Calculated properties

With r²SCAN on HSE06 geometries, we obtain for a copper-on-tin substitution in tetragonal rutile tin(IV) oxide (charge 0, spin 3/2, about C2v symmetry, nucleus: Sn with 6 O at 2.02 to 2.22 Å, 3.92 Å from the atom with the most spin, mean of 2 alike) (remark: the ground state is unsure; the isotropic part lacks core polarization) an a_iso(¹¹⁹Sn) of 46.2 MHz and an A_dip(¹¹⁹Sn) (A∥ = A_iso + 2A_dip) of 1.26 MHz.